Relaxed structures from a DFT study of SiH3Cl adsorbed on Si-terminated TaSi2(10-12) precovered with 7.9 CH3 per nm²

They can include metastable forms and reference structures, such as a clean host or a free molecule. Learned potentials proposed many of the starting structures, and made any amorphous part.

A slab (C12ClH39Si61Ta27), relaxed in rev-vdW-DF2 with the first 45 atoms held:
140
Lattice="14.3049 0 0 -4.6427 10.6756 0 0 0 27.5" pbc="T T F"
Si 10.787 1.638 6
Si 6.519 2.264 6.038
Si -0.298 5.197 6
Si 9.74 5.822 6.038
Si 2.923 8.755 6
Si -1.344 9.381 6.038
Si 13.721 0.529 6.488
Si 2.636 4.087 6.488
Si 5.857 7.646 6.488
Ta 8.317 0.564 6.88
Si 4.068 1.101 6.86
Ta 11.538 4.123 6.88
Si 7.289 4.66 6.86
Ta 0.454 7.681 6.88
Si 10.509 8.218 6.86
Ta 0.257 3.004 7.31
Ta 3.478 6.563 7.31
Ta 6.698 10.121 7.31
Ta 1.67 0.107 7.74
Ta 4.891 3.665 7.74
Ta 8.112 7.224 7.74
Si 9.069 3.049 7.759
Si -2.015 6.607 7.759
Si 1.205 10.166 7.759
Si 12.182 1.921 8.132
Si 1.098 5.48 8.132
Si 4.319 9.038 8.132
Si 6.761 2.045 8.581
Si 2.493 2.671 8.62
Si 9.981 5.604 8.581
Si 5.714 6.229 8.62
Si -1.103 9.162 8.581
Si 8.935 9.788 8.62
Si 9.695 0.936 9.069
Si -1.389 4.494 9.069
Si 1.831 8.053 9.069
Si 0.042 1.508 9.442
Si 3.263 5.067 9.442
Si 6.483 8.625 9.442
Ta 4.291 0.971 9.461
Ta 7.512 4.53 9.461
Ta 10.733 8.088 9.461
Ta 10.536 3.411 9.891
Ta -0.548 6.97 9.891
Ta 2.672 10.528 9.891
Si 5.057 3.462 10.322
Ta 0.877 4.084 10.318
Si 8.29 7.035 10.345
Ta 4.091 7.625 10.269
Si -2.818 10.566 10.318
Ta 11.968 0.531 10.36
Si 8.171 2.33 10.684
Si 11.39 5.889 10.677
Si 0.326 9.414 10.667
Si 1.701 6.659 11.125
Si 4.904 10.219 11.146
Si 2.671 2.466 11.312
Si 12.768 3.081 11.264
Si 5.92 6.001 11.299
Si 9.085 9.543 11.3
Si 5.654 1.361 11.65
Si 8.834 4.953 11.755
Si -2.192 8.454 11.784
Ta 0.28 1.388 11.949
Ta 3.506 4.994 11.964
Ta 6.65 8.532 11.958
Si -0.74 5.511 12.109
Si 10.427 1.88 12.219
Si 2.528 9.027 12.176
Ta 3.36 0.198 12.367
Ta 6.512 3.71 12.475
Ta 9.786 7.328 12.541
Ta 7.903 0.914 12.842
Ta 11.13 4.503 12.786
Ta 0.155 8.016 12.779
Si 1.156 4.176 12.945
Si 4.299 7.462 12.853
Si 11.99 0.162 13.156
Si -3.576 9.924 13.176
Si 4.086 2.789 13.317
Si 7.285 6.383 13.331
Si 8.933 3.234 13.473
Si 1.023 10.321 13.59
Si -2.092 6.749 13.723
Si 4.947 9.736 13.71
Si 2.091 6.459 13.775
Si 0.03 2.527 14.294
H 11.854 2.72 14.253
H -1.611 4.378 14.313
H 6.337 3.768 14.368
H 3.054 0.181 14.54
H 8.044 0.893 14.68
Si 6.678 2.123 14.699
C 12.657 3.331 14.704
C -2.476 10.159 14.725
H 10.51 4.891 14.79
C 9.555 7.716 14.823
C 9.694 4.122 14.978
H 8.7 8.386 14.993
C 12.351 0.179 15.06
H 5.608 6.157 15.148
H 0.292 8.338 15.078
H 5.432 1.486 15.221
C 3.589 3.012 15.164
H 2.628 3.53 15.225
C 6.703 6.273 15.159
H -2.055 9.248 15.158
C 0.773 9.352 15.228
H 13.417 0.261 15.29
H 9.314 6.778 15.35
H 10.402 8.151 15.37
H 1.598 0.039 15.483
H 8.921 4.737 15.453
H 7.354 9.893 15.454
H 11.799 0.973 15.585
H 4.351 3.651 15.636
C -1.786 6.633 15.628
C 4.868 9.448 15.604
H 3.535 2.076 15.734
H 10.088 3.401 15.703
H 7.118 5.423 15.718
C 2.405 6.22 15.653
H 6.956 7.199 15.692
H 1.721 9.151 15.743
H 12.442 3.445 15.778
H -0.889 6.008 15.767
H 3.84 9.137 15.843
H 3.328 5.66 15.852
H 0.089 9.891 15.9
H 5.554 8.675 15.974
C 0.619 2.338 16.109
H 1.563 5.682 16.119
H 2.486 7.199 16.146
H -1.588 7.595 16.119
H 5.056 10.394 16.134
H -2.631 6.159 16.152
H 1.566 1.826 16.287
Cl 7.393 2.668 16.643
H 0.695 3.344 16.555
H -0.176 1.807 16.655

A slab (C12ClH39Si61Ta27), relaxed in rev-vdW-DF2 with the first 45 atoms held:
140
Lattice="14.3049 0 0 -4.6427 10.6756 0 0 0 27.5" pbc="T T F"
Si 10.787 1.638 6
Si 6.519 2.264 6.038
Si -0.298 5.197 6
Si 9.74 5.822 6.038
Si 2.923 8.755 6
Si -1.344 9.381 6.038
Si 13.721 0.529 6.488
Si 2.636 4.087 6.488
Si 5.857 7.646 6.488
Ta 8.317 0.564 6.88
Si 4.068 1.101 6.86
Ta 11.538 4.123 6.88
Si 7.289 4.66 6.86
Ta 0.454 7.681 6.88
Si 10.509 8.218 6.86
Ta 0.257 3.004 7.31
Ta 3.478 6.563 7.31
Ta 6.698 10.121 7.31
Ta 1.67 0.107 7.74
Ta 4.891 3.665 7.74
Ta 8.112 7.224 7.74
Si 9.069 3.049 7.759
Si -2.015 6.607 7.759
Si 1.205 10.166 7.759
Si 12.182 1.921 8.132
Si 1.098 5.48 8.132
Si 4.319 9.038 8.132
Si 6.761 2.045 8.581
Si 2.493 2.671 8.62
Si 9.981 5.604 8.581
Si 5.714 6.229 8.62
Si -1.103 9.162 8.581
Si 8.935 9.788 8.62
Si 9.695 0.936 9.069
Si -1.389 4.494 9.069
Si 1.831 8.053 9.069
Si 0.042 1.508 9.442
Si 3.263 5.067 9.442
Si 6.483 8.625 9.442
Ta 4.291 0.971 9.461
Ta 7.512 4.53 9.461
Ta 10.733 8.088 9.461
Ta 10.536 3.411 9.891
Ta -0.548 6.97 9.891
Ta 2.672 10.528 9.891
Si 5.068 3.48 10.305
Ta 0.876 4.092 10.277
Si 8.274 7.017 10.315
Ta 4.065 7.619 10.252
Si -2.834 10.553 10.297
Ta 11.968 0.531 10.395
Si 8.146 2.328 10.667
Si 11.406 5.868 10.714
Si 0.313 9.41 10.688
Si 12.812 3.124 11.097
Si 1.682 6.644 11.136
Si 2.713 2.487 11.24
Si 5.918 6.031 11.246
Si 4.941 10.209 11.168
Si 9.087 9.603 11.412
Si 5.67 1.403 11.725
Si 8.858 4.937 11.795
Ta 3.491 4.977 11.943
Si -2.229 8.464 11.914
Ta 0.347 1.471 11.956
Ta 6.664 8.459 11.981
Si 10.275 1.87 12.057
Si -0.712 5.512 12.217
Si 2.516 9 12.208
Ta 3.32 0.25 12.291
Ta 6.532 3.805 12.394
Ta 9.741 7.31 12.396
Ta 7.922 0.84 12.763
Si 1.156 4.017 12.842
Ta 11.21 4.32 12.792
Si 4.268 7.342 12.83
Ta 0.117 8.005 12.91
Si 12.339 1.197 13.147
Si 4.136 2.787 13.239
Si -3.633 10.009 13.307
Si 7.404 6.413 13.403
Si 8.85 3.124 13.542
Si 0.942 10.39 13.498
Si 2 6.332 13.727
Si 4.76 9.538 13.722
Si -2.267 6.677 13.751
Si -0.872 3.265 13.886
H 6.049 4.222 14.418
C 6.438 5.268 14.648
H 9.584 7.696 14.562
C 12.015 0.369 14.842
C 8.707 7.032 14.772
H 7.416 9.947 14.752
H 7.58 0.903 14.851
H 10.839 4.317 14.894
H 5.51 5.788 14.936
C 6.505 0.518 14.972
C 9.886 3.701 15.045
C 3.596 2.411 15.059
H 11.027 0.639 15.242
H 2.568 2.777 15.195
C 0.272 8.173 15.237
C -3.62 9.953 15.223
H 3.615 1.341 15.319
H 8.031 7.7 15.332
H 5.963 1.383 15.37
H 9.08 6.251 15.442
H 7.069 5.109 15.533
C 2.423 5.902 15.547
H 0.954 0.317 15.577
H 12.792 0.686 15.552
H 10.225 2.807 15.588
H 3.258 5.187 15.566
H 1.251 8.521 15.601
H -0.479 8.894 15.608
C 4.708 9.109 15.609
H -2.648 9.553 15.552
H 9.295 4.326 15.728
C -2.346 6.652 15.671
H 9.886 9.369 15.701
H 1.979 10.425 15.75
H 4.252 2.949 15.766
C -0.534 3.157 15.769
H 0.087 7.223 15.753
H 5.448 8.332 15.861
H 3.711 8.728 15.876
H 0.232 2.406 16.014
H -1.582 5.943 16.026
H 10.983 6.284 16.012
H -0.169 4.134 16.122
H 1.563 5.45 16.063
H 2.715 6.801 16.11
H -2.153 7.616 16.154
H 4.91 9.998 16.227
H 12.853 2.92 16.328
Cl 7.122 3.021 17.66
H 5.317 0.776 18.056
H 7.7 0.221 18.18
Si 6.65 1.205 18.552
H 6.625 1.418 20.022

A slab (C12ClH39Si61Ta27), relaxed in rev-vdW-DF2 with the first 45 atoms held:
140
Lattice="14.3049 0 0 -4.6427 10.6756 0 0 0 27.5" pbc="T T F"
Si 10.787 1.638 6
Si 6.519 2.264 6.038
Si -0.298 5.197 6
Si 9.74 5.822 6.038
Si 2.923 8.755 6
Si -1.344 9.381 6.038
Si 13.721 0.529 6.488
Si 2.636 4.087 6.488
Si 5.857 7.646 6.488
Ta 8.317 0.564 6.88
Si 4.068 1.101 6.86
Ta 11.538 4.123 6.88
Si 7.289 4.66 6.86
Ta 0.454 7.681 6.88
Si 10.509 8.218 6.86
Ta 0.257 3.004 7.31
Ta 3.478 6.563 7.31
Ta 6.698 10.121 7.31
Ta 1.67 0.107 7.74
Ta 4.891 3.665 7.74
Ta 8.112 7.224 7.74
Si 9.069 3.049 7.759
Si -2.015 6.607 7.759
Si 1.205 10.166 7.759
Si 12.182 1.921 8.132
Si 1.098 5.48 8.132
Si 4.319 9.038 8.132
Si 6.761 2.045 8.581
Si 2.493 2.671 8.62
Si 9.981 5.604 8.581
Si 5.714 6.229 8.62
Si -1.103 9.162 8.581
Si 8.935 9.788 8.62
Si 9.695 0.936 9.069
Si -1.389 4.494 9.069
Si 1.831 8.053 9.069
Si 0.042 1.508 9.442
Si 3.263 5.067 9.442
Si 6.483 8.625 9.442
Ta 4.291 0.971 9.461
Ta 7.512 4.53 9.461
Ta 10.733 8.088 9.461
Ta 10.536 3.411 9.891
Ta -0.548 6.97 9.891
Ta 2.672 10.528 9.891
Si 5.058 3.466 10.3
Ta 0.877 4.095 10.277
Si 8.3 7.018 10.328
Ta 4.074 7.627 10.263
Si -2.838 10.542 10.305
Ta 11.971 0.527 10.399
Si 8.144 2.328 10.663
Si 11.404 5.878 10.723
Si 0.308 9.41 10.69
Si 12.815 3.131 11.1
Si 1.684 6.647 11.14
Si 2.709 2.486 11.246
Si 5.897 6.011 11.2
Si 4.932 10.226 11.171
Si 9.088 9.585 11.446
Si 5.663 1.396 11.72
Si 8.879 4.922 11.79
Ta 3.488 4.975 11.945
Ta 0.342 1.472 11.952
Si -2.264 8.458 11.978
Ta 6.64 8.485 11.971
Si 10.274 1.873 12.052
Si -0.712 5.52 12.213
Si 2.512 9.007 12.212
Ta 3.32 0.25 12.295
Ta 6.529 3.801 12.376
Ta 9.702 7.302 12.543
Ta 7.913 0.854 12.763
Si 1.152 4.012 12.843
Ta 11.21 4.321 12.792
Si 4.271 7.34 12.843
Ta 0.119 8.011 12.911
Si 12.334 1.17 13.136
Si 4.148 2.796 13.24
Si 7.277 6.31 13.168
Si -3.621 10.042 13.342
Si 8.857 3.127 13.539
Si 0.939 10.394 13.499
Si 1.994 6.328 13.73
Si 4.727 9.544 13.723
Si -2.238 6.64 13.787
Si -0.875 3.239 13.88
H 6.245 4.231 14.503
C 6.568 5.315 14.652
C 11.971 0.37 14.834
H 7.575 0.93 14.841
C 9.26 7.436 14.824
H 7.37 9.946 14.78
H 10.87 4.282 14.878
C 6.502 0.537 14.966
C 9.871 3.746 15.038
H 5.647 5.805 15.005
H 8.398 8.09 15.036
C 3.613 2.429 15.062
H 10.977 0.659 15.203
H 2.576 2.771 15.191
C 0.297 8.208 15.238
C -3.499 10.112 15.248
H 3.661 1.365 15.338
H 9.017 6.458 15.271
H 5.956 1.401 15.359
H 10.093 7.82 15.416
H 1.447 0.463 15.504
H 7.299 5.258 15.469
C 2.423 5.901 15.549
H 12.732 0.702 15.555
H 3.276 5.207 15.568
H 1.273 8.578 15.588
H -0.467 8.911 15.615
C 4.704 9.122 15.61
H -2.722 9.425 15.617
H 10.145 2.874 15.651
H 9.309 4.46 15.655
C -2.188 6.501 15.701
H 1.986 10.452 15.749
H 4.253 2.996 15.759
C -0.525 3.09 15.758
H 0.144 7.258 15.76
H 9.864 9.884 15.762
H 5.497 8.398 15.86
H 3.735 8.675 15.879
H 0.149 2.251 15.984
H -1.34 5.851 15.961
H -0.044 4.013 16.115
H 1.573 5.423 16.06
H 11.196 6.029 16.068
H 2.689 6.803 16.118
H -2.053 7.452 16.231
H 4.848 10.024 16.225
H 12.848 2.956 16.329
Cl 6.901 3.162 17.605
H 5.269 0.8 18.058
H 7.686 0.421 18.167
Si 6.572 1.334 18.534
H 6.545 1.569 20.001

A slab (C12ClH39Si61Ta27), relaxed in rev-vdW-DF2 with the first 45 atoms held:
140
Lattice="14.3049 0 0 -4.6427 10.6756 0 0 0 27.5" pbc="T T F"
Si 10.787 1.638 6
Si 6.519 2.264 6.038
Si -0.298 5.197 6
Si 9.74 5.822 6.038
Si 2.923 8.755 6
Si -1.344 9.381 6.038
Si 13.721 0.529 6.488
Si 2.636 4.087 6.488
Si 5.857 7.646 6.488
Ta 8.317 0.564 6.88
Si 4.068 1.101 6.86
Ta 11.538 4.123 6.88
Si 7.289 4.66 6.86
Ta 0.454 7.681 6.88
Si 10.509 8.218 6.86
Ta 0.257 3.004 7.31
Ta 3.478 6.563 7.31
Ta 6.698 10.121 7.31
Ta 1.67 0.107 7.74
Ta 4.891 3.665 7.74
Ta 8.112 7.224 7.74
Si 9.069 3.049 7.759
Si -2.015 6.607 7.759
Si 1.205 10.166 7.759
Si 12.182 1.921 8.132
Si 1.098 5.48 8.132
Si 4.319 9.038 8.132
Si 6.761 2.045 8.581
Si 2.493 2.671 8.62
Si 9.981 5.604 8.581
Si 5.714 6.229 8.62
Si -1.103 9.162 8.581
Si 8.935 9.788 8.62
Si 9.695 0.936 9.069
Si -1.389 4.494 9.069
Si 1.831 8.053 9.069
Si 0.042 1.508 9.442
Si 3.263 5.067 9.442
Si 6.483 8.625 9.442
Ta 4.291 0.971 9.461
Ta 7.512 4.53 9.461
Ta 10.733 8.088 9.461
Ta 10.536 3.411 9.891
Ta -0.548 6.97 9.891
Ta 2.672 10.528 9.891
Ta 11.957 0.521 10.349
Si 5.075 3.485 10.311
Ta 0.873 4.089 10.309
Si 8.272 7.039 10.336
Ta 4.08 7.62 10.251
Si -2.822 10.566 10.3
Si 8.182 2.33 10.684
Si 11.389 5.886 10.673
Si 0.331 9.406 10.658
Si 1.698 6.651 11.116
Si 4.915 10.213 11.144
Si 2.679 2.489 11.28
Si 12.781 3.075 11.259
Si 9.123 9.574 11.342
Si 5.95 6.034 11.376
Si 5.68 1.38 11.646
Si 8.77 4.987 11.821
Si -2.203 8.487 11.828
Ta 0.316 1.394 11.973
Ta 3.525 5.003 11.957
Ta 6.679 8.547 11.968
Si -0.738 5.513 12.101
Si 10.437 1.89 12.166
Si 2.538 9.018 12.17
Ta 3.357 0.226 12.289
Ta 9.799 7.313 12.416
Ta 6.506 3.684 12.469
Ta 7.923 0.886 12.845
Ta 11.13 4.498 12.778
Si 4.302 7.427 12.828
Ta 0.149 8.025 12.782
Si 1.168 4.176 12.929
Si 12.179 0.231 13.111
Si 4.097 2.786 13.267
Si -3.608 9.956 13.28
Si 8.944 3.205 13.458
Si 7.499 6.713 13.64
Si 1.009 10.32 13.56
Si -2.105 6.757 13.694
Si 4.909 9.641 13.717
Si 2.081 6.457 13.764
H 11.874 2.777 14.217
Si 0.036 2.554 14.297
H -1.585 4.427 14.328
H 6.36 3.684 14.387
H 9.963 7.749 14.584
H 8.035 0.814 14.68
Si 6.715 2.075 14.713
C 12.672 3.377 14.697
H 10.49 4.847 14.815
C 8.97 7.322 14.848
H 5.475 5.777 14.85
C 12.056 0.385 15.04
C 9.699 4.05 14.988
H 0.231 8.348 15.04
C 3.573 2.889 15.113
H 5.462 1.466 15.244
H 2.624 3.428 15.181
C 6.478 6.11 15.151
C 0.675 9.379 15.202
C -3.36 9.867 15.182
H 8.452 8.172 15.316
H 11.119 0.866 15.359
H 7.411 10.034 15.431
H -2.538 10.558 15.431
H 12.892 0.915 15.501
H 8.902 4.609 15.489
H 3.479 1.918 15.615
H 4.336 3.476 15.647
C 2.361 6.184 15.642
H 9.184 6.562 15.609
C -1.868 6.723 15.613
H -3.107 8.881 15.581
C 4.809 9.346 15.614
H 10.121 3.317 15.684
H 6.964 5.301 15.712
H -4.26 10.228 15.699
H 12.434 3.46 15.769
H -1.061 5.999 15.815
H 6.376 6.97 15.832
H 3.877 8.797 15.821
H 1.587 9.21 15.793
H -0.073 9.914 15.805
H 3.31 5.674 15.855
H -1.551 7.682 16.042
H 5.644 8.756 16.013
C 0.631 2.352 16.108
H 1.537 5.582 16.057
H -2.772 6.386 16.146
H 4.76 10.306 16.146
H 2.361 7.149 16.172
H 1.527 1.752 16.269
H 0.805 3.354 16.535
H -0.19 1.902 16.689
Cl 7.45 2.587 16.664

A slab (C12ClH39Si61Ta27), relaxed in rev-vdW-DF2 with the first 45 atoms held:
140
Lattice="14.3049 0 0 -4.6427 10.6756 0 0 0 27.5" pbc="T T F"
Si 10.787 1.638 6
Si 6.519 2.264 6.038
Si -0.298 5.197 6
Si 9.74 5.822 6.038
Si 2.923 8.755 6
Si -1.344 9.381 6.038
Si 13.721 0.529 6.488
Si 2.636 4.087 6.488
Si 5.857 7.646 6.488
Ta 8.317 0.564 6.88
Si 4.068 1.101 6.86
Ta 11.538 4.123 6.88
Si 7.289 4.66 6.86
Ta 0.454 7.681 6.88
Si 10.509 8.218 6.86
Ta 0.257 3.004 7.31
Ta 3.478 6.563 7.31
Ta 6.698 10.121 7.31
Ta 1.67 0.107 7.74
Ta 4.891 3.665 7.74
Ta 8.112 7.224 7.74
Si 9.069 3.049 7.759
Si -2.015 6.607 7.759
Si 1.205 10.166 7.759
Si 12.182 1.921 8.132
Si 1.098 5.48 8.132
Si 4.319 9.038 8.132
Si 6.761 2.045 8.581
Si 2.493 2.671 8.62
Si 9.981 5.604 8.581
Si 5.714 6.229 8.62
Si -1.103 9.162 8.581
Si 8.935 9.788 8.62
Si 9.695 0.936 9.069
Si -1.389 4.494 9.069
Si 1.831 8.053 9.069
Si 0.042 1.508 9.442
Si 3.263 5.067 9.442
Si 6.483 8.625 9.442
Ta 4.291 0.971 9.461
Ta 7.512 4.53 9.461
Ta 10.733 8.088 9.461
Ta 10.536 3.411 9.891
Ta -0.548 6.97 9.891
Ta 2.672 10.528 9.891
Ta 11.962 0.536 10.276
Si 5.08 3.467 10.331
Ta 0.853 4.069 10.262
Si 8.252 6.988 10.309
Si -2.804 10.576 10.307
Ta 4.103 7.641 10.401
Si 8.173 2.318 10.715
Si 11.392 5.859 10.679
Si 0.273 9.445 10.674
Si 12.775 3.073 11.114
Si 4.95 10.24 11.095
Si 2.674 2.463 11.215
Si 1.706 6.662 11.179
Si 9.153 9.602 11.251
Si 5.87 6.037 11.465
Si -2.188 8.513 11.723
Si 5.661 1.376 11.786
Si 8.819 4.922 11.942
Ta 0.265 1.418 11.952
Ta 3.422 4.933 11.974
Ta 6.784 8.593 11.956
Si 2.408 8.987 12.053
Si 10.378 1.938 12.172
Si -0.742 5.479 12.171
Ta 9.786 7.371 12.309
Ta 3.309 0.252 12.374
Ta 6.483 3.75 12.553
Si 12.239 0.444 12.842
Ta 7.996 0.762 12.791
Si 1.008 3.805 12.841
Ta 11.206 4.426 12.794
Ta 0.047 7.963 12.78
Si 4.469 8.299 13.142
Si 4.061 2.761 13.18
Si -3.71 9.912 13.249
Si 7.479 6.498 13.352
Si 0.995 10.262 13.525
Si 13.038 2.76 13.718
Si 8.853 3.086 13.706
Si 1.519 5.97 13.741
Si -2.375 6.771 13.752
Si 5.575 10.366 13.883
H 3.017 0.683 14.499
C 3.342 1.764 14.662
C 6.113 3.838 14.85
H 4.161 6.419 14.809
H -0.219 8.141 14.815
H 7.643 0.773 14.869
C 4.11 7.518 14.851
C 6.659 0.202 15.025
H 2.417 2.254 15.004
H 11.001 4.414 14.959
C -1.313 7.838 14.992
H 5.27 4.511 15.084
C 11.558 5.369 15.143
C 10.057 9.637 15.088
H 3.112 7.803 15.212
H -1.811 8.78 15.245
H 8.989 9.888 15.172
H 5.851 2.86 15.283
C 7.562 6.563 15.262
H 6.963 4.193 15.439
H 10.193 8.607 15.444
H 4.066 1.704 15.487
H 7.862 7.589 15.521
C -0.956 2.442 15.589
C 9.143 3.064 15.609
C 1.489 5.567 15.633
H 8.329 5.877 15.649
H 4.864 7.868 15.571
H 2.32 10.008 15.627
H 6.092 0.9 15.656
H -0.406 1.504 15.741
H -1.85 5.089 15.71
H -3.681 10.315 15.749
H 10.091 2.533 15.789
H 10.87 5.938 15.791
H 6.611 6.333 15.761
C 5.94 10.231 15.76
H 2.215 4.775 15.878
H 0.486 5.219 15.924
H -1.195 7.229 15.899
H -0.358 3.259 16.023
H 6.602 9.383 15.99
H 11.086 0.476 16.095
H 12.4 2.39 16.147
H 8.337 2.508 16.109
H 9.215 4.053 16.083
H 1.726 6.455 16.237
H 5.008 10.119 16.335
H 10.445 2.061 18.375
Cl 7.921 0.628 18.537
Si 9.829 1.026 19.245
H 5.97 10.441 19.206
H 9.701 1.523 20.64

A slab (C12ClH39Si61Ta27), relaxed in rev-vdW-DF2 with the first 45 atoms held:
140
Lattice="14.3049 0 0 -4.6427 10.6756 0 0 0 27.5" pbc="T T F"
Si 10.787 1.638 6
Si 6.519 2.264 6.038
Si -0.298 5.197 6
Si 9.74 5.822 6.038
Si 2.923 8.755 6
Si -1.344 9.381 6.038
Si 13.721 0.529 6.488
Si 2.636 4.087 6.488
Si 5.857 7.646 6.488
Ta 8.317 0.564 6.88
Si 4.068 1.101 6.86
Ta 11.538 4.123 6.88
Si 7.289 4.66 6.86
Ta 0.454 7.681 6.88
Si 10.509 8.218 6.86
Ta 0.257 3.004 7.31
Ta 3.478 6.563 7.31
Ta 6.698 10.121 7.31
Ta 1.67 0.107 7.74
Ta 4.891 3.665 7.74
Ta 8.112 7.224 7.74
Si 9.069 3.049 7.759
Si -2.015 6.607 7.759
Si 1.205 10.166 7.759
Si 12.182 1.921 8.132
Si 1.098 5.48 8.132
Si 4.319 9.038 8.132
Si 6.761 2.045 8.581
Si 2.493 2.671 8.62
Si 9.981 5.604 8.581
Si 5.714 6.229 8.62
Si -1.103 9.162 8.581
Si 8.935 9.788 8.62
Si 9.695 0.936 9.069
Si -1.389 4.494 9.069
Si 1.831 8.053 9.069
Si 0.042 1.508 9.442
Si 3.263 5.067 9.442
Si 6.483 8.625 9.442
Ta 4.291 0.971 9.461
Ta 7.512 4.53 9.461
Ta 10.733 8.088 9.461
Ta 10.536 3.411 9.891
Ta -0.548 6.97 9.891
Ta 2.672 10.528 9.891
Si 5.075 3.446 10.334
Ta 0.882 4.076 10.276
Si 8.262 7.024 10.318
Ta 4.073 7.614 10.26
Si -2.803 10.591 10.346
Ta 11.96 0.523 10.393
Si 8.121 2.326 10.676
Si 11.383 5.862 10.686
Si 0.299 9.439 10.684
Si 12.803 3.112 11.079
Si 1.701 6.633 11.102
Si 4.943 10.191 11.19
Si 2.713 2.435 11.311
Si 5.926 6.018 11.342
Si 9.093 9.608 11.398
Si 5.613 1.313 11.793
Si 8.849 4.942 11.787
Si -2.283 8.493 11.824
Ta 0.299 1.469 11.949
Si 10.281 1.878 12.017
Ta 3.501 4.982 11.953
Ta 6.685 8.467 11.979
Si -0.708 5.437 12.079
Si 2.471 9.005 12.142
Ta 9.702 7.309 12.415
Ta 3.33 0.172 12.528
Ta 6.552 3.71 12.477
Ta 0.054 7.926 12.714
Ta 7.922 0.871 12.834
Si 1.176 4.039 12.841
Ta 11.251 4.326 12.792
Si 4.216 7.38 12.846
Si 12.313 1.398 13.184
Si 4.096 2.837 13.34
Si -3.745 10.032 13.341
Si 8.971 3.199 13.499
Si -2.214 6.68 13.496
Si 7.391 6.491 13.589
Si 1.949 6.393 13.736
Si 4.784 9.512 13.756
Si 1.05 10.133 13.75
Si -0.81 3.376 13.948
H 6.336 3.743 14.364
H 9.911 7.452 14.614
H 7.985 0.851 14.676
Si 6.732 2.156 14.68
C 3.128 0.254 14.843
C 8.942 6.935 14.811
H -0.315 7.931 14.838
H 7.209 10.239 14.794
C 11.777 0.657 14.854
H 10.928 4.424 14.868
H 5.319 5.785 14.864
C 10.009 3.745 15.003
C -1.268 7.335 15.019
H 2.309 0.931 15.122
H 10.734 0.905 15.093
C 3.524 3.217 15.139
H 5.45 1.603 15.159
H 2.424 3.209 15.173
C 6.326 6.116 15.152
H 8.977 9.563 15.225
C -4.284 9.879 15.172
H -1.741 9.95 15.283
H 4.008 0.615 15.385
H 3.868 4.233 15.369
H 9.211 6.068 15.417
H 8.396 7.65 15.44
H 10.376 2.853 15.526
H 0.443 0.19 15.647
C 2.16 6.204 15.64
H -0.94 6.481 15.629
H -1.877 8.013 15.633
H 2.154 8.989 15.627
C 1.379 9.766 15.613
H 12.431 0.999 15.669
H 9.384 4.316 15.697
H 6.244 7.035 15.749
C 4.859 9.254 15.67
C -0.504 3.304 15.832
H 6.792 5.34 15.777
H -3.685 9.17 15.76
H 3.898 2.54 15.913
H 3.212 6.321 15.945
H 1.824 5.22 15.992
H 4.23 8.404 15.969
H 5.883 9.053 16.014
H 0.243 2.544 16.106
H 0.483 9.372 16.115
H -0.131 4.281 16.178
H 1.566 6.974 16.153
H 4.495 10.156 16.182
H 1.746 10.615 16.206
H 12.868 3.093 16.377
Cl 7.452 2.679 16.63
